Simulation summary

## HfO2: monoclinic HfO2 with 2 C and 2 F added, and 2 O removed, structure cd0741
r2SCAN results
energy from the start: -1.12 eV

## Si: the Si(001) surface with 1 B, 1 P and 1 H added, and 1 Si removed, structure 0d777a
PBEsol results
energy from the start: -1.06 eV

## Ru: the Ru(0001) surface with 3 C and 1 O added, structure 7f8ed9
PBEsol results
energy from the start: -0.31 eV

## MoSe2: monolayer MoSe2 with 3 H added and 2 Se removed, structure cd0c8e
r2SCAN results
energy from the start: -0.06 eV